BEEF-vdW predicts that the (010) face of CaYRhGa in Amm2 (film thickness 8.1 Å) (remark: doubtful: it includes the strain energy of another functional's geometry) has an E_surf of 0.91 J/m2.
GAM predicts that the (001) face of Co4Ni in Immm (film thickness 6.1 Å) has a DOS near EF (about ±0.2 eV) of 1.203 states/eV per atom, an electron spin polarization in an energy window around EF of -79.24 % and a maximum local spin moment of 1.900 Bohr magnetons.
r2SCAN meta-GGA gives substitutional cadmium on the aluminum site in copper aluminum diselenide (CuAlSe2) in R3m (on 1 of 7 sublattice sites) a cell parameter a of 3.974 Å, a lattice constant c of 19.45 Å, a mean dopant-site bond length (CN = 4) of 2.673 Å and a volume change per atom of 1.573 %.
mBEEF gives HfTiNi2Si2 in Cm a calculated VBM–CBM gap of 0.82 eV.
DFT-LDA predicts that Zr3InC in Pm-3m has a Poisson's ratio (Voigt–Reuss–Hill average) of 0.266.
PET-MAD-S 1.6 (machine-learned potential) gives substitutional antimony on the sulfur site in gallium(II) sulfide (GaS) in R-3m (on 1 of 26 sublattice sites) (remark: doubtful: it includes the strain energy of another functional's geometry) an energy of substitution of 2.43 eV.
GGA-PBEsol gives the (100) face of CdSbP in C2 (film thickness 4.4 Å) an E_surf of 0.44 J/m2.
HSE06 hybrid DFT gives Al2MoO6 in P42/mnm a cell parameter a of 4.479 Å, a lattice constant c of 8.547 Å, a calculated density of 4.762 g/cm^3, a mean nearest-neighbour (NN) spacing of 1.879 Å and a shortest interatomic contact of 1.871 Å.
MACE-MPA-0 (machine-learned potential) gives the (110) face of ZrIrCoZn in F-43m (film thickness 8.7 Å) an E_surf of 1.71 J/m2.
HSE06 hybrid DFT gives a neutral native oxygen interstitial in Ba2LaTaO6 in R-3 (30-atom supercell, elemental reference states) (remark: doubtful: it includes the strain energy of another functional's geometry) a formation enthalpy of 0.77 eV.
GGA-PBEsol gives substitutional iron on the molybdenum site in MoCo2Ni in I-4m2 (on 1 of 9 sublattice sites) an energy of substitution of 0.31 eV.
r2SCAN+D3(BJ) predicts that a neutral Sn vacancy (site 2 of 2) in TaSn3Se8 in P-3m1 (36-atom cell, from the pure elements) has a formation enthalpy of 5.05 eV.
HISS predicts that the (100) face of Fr2SnI4 in I4/mmm (film thickness 12.3 Å) has a calculated direct band gap of 2.116 eV.
r2SCAN meta-GGA gives the (101) face of CaCo2Sb2 in I4/mmm (film thickness 11.8 Å) a DOS near EF (about ±0.2 eV) of 0.432 states/eV per atom, an electron spin polarization in an energy window around EF of 7.42 % and a maximum local spin moment of 1.849 Bohr magnetons.
PET-OMat-S (machine-learned potential) predicts that neutral xenon at an interstitial site in La6P3As2Bi in C2/m (36-atom supercell, elemental reference states) has a formation enthalpy of 4.04 eV.
SevenNet-0 (machine-learned potential) gives Sc3RhGaAl2SnGe in Pm a GH of 20.83 GPa, a VRH Young's modulus of 57.48 GPa, a maximum zone-centre vibrational frequency of the computational cell of 308.9 cm⁻¹, an energy relative to the composition-weighted average of Sc3RhGaAl2Ge2 and Sc3RhGaAl2Sn2 in their Amm2 forms of 3.695 meV per atom, a Poisson's ratio (Voigt–Reuss–Hill average) of 0.380 and a polycrystalline P-wave velocity of 4.425 km/s.
HSE06 hybrid DFT predicts that the (10-10) surface of GaSiO3 in P-31m (8.1 Å film) has an E_vac − E_CBM of 3.63 eV.
vdW-DF2 gives a neutral Cl vacancy (site 3 of 3) in TaCl4 in C2/m (40-atom cell) a M_tot per cell of 0.994 Bohr magnetons and a maximum local spin moment of 0.325 Bohr magnetons.
DFT-LDA predicts that the (100) face of La3As2S in Immm (film thickness 8.5 Å) has a work function Φ of 3.16 eV.
GGA-PBEsol predicts that a sheet of RhGaSe3 has an E_vac − E_CBM of 4.73 eV.
vdW-DF2 gives the (001) surface of BaIrGe in P213 (6.7 Å film) (remark: doubtful: it includes the strain energy of another functional's geometry) an E_surf of 0.75 J/m2.
B3LYP gives substitutional aluminum on the vanadium site in HfVO4 in C2/m (on 1 of 6 sublattice sites) a calculated largest eigenvalue gap in the neighborhood of the Fermi level of 2.723 eV, a calculated energy of the lowest unoccupied state relative to the highest occupied state of 2.723 eV, a M_tot per cell of 4 Bohr magnetons and a maximum local spin moment of 0.782 Bohr magnetons.
GGA-PBEsol gives substitutional gallium on the indium site (site 2 of 5) in Mg3AgIn12 in P4/mmm (x_Ga = 8.33%) a DOS near EF (about ±0.4 eV) of 0.386 states/eV per atom.
HSE06 hybrid DFT gives a (100) slab of Mg2Zn2Al (roughly 13 angstroms thick, using the ordered phase's crystallographic axes) a work function Φ of 3.74 eV.